Computed values

crystal; method; result
HN(CH3)2 surface species on a Mo3Si(110) slab with silicon termination; rev-vdW-DF2; "closest N(ads)–Mo(surf) contact 2.37 Å; internal C-N bond length of the adsorbate 1.48 Å"
SiN adsorbed on Mo(110); rev-vdW-DF2; "closest N(ads)–Mo(surf) contact 2.06 Å; closest Si(ads)–Mo(surf) contact 2.58 Å; internal N-Si bond length of the adsorbate 1.82 Å"
N(CH3)2* on the Mo/N-terminated β-Mo2N(001) surface; rev-vdW-DF2; "closest N(ads)–Mo(surf) contact 2.25 Å; longest intra-adsorbate C-H bond length 1.11 Å; longest intra-adsorbate C-N bond length 1.48 Å"